{"formula": "Ta4MoC4", "sg": "I4/m, #87", "case": "(310) surface plane", "xc": "PBEsol", "E_surf [J/m^2]": 2.27}
{"formula": "Er3Cu3Sb4", "sg": "I-43d, #220", "xc": "r²SCAN", "remark": "4f moments left out", "total magnetic moment per atom [μB per atom]": 0.00}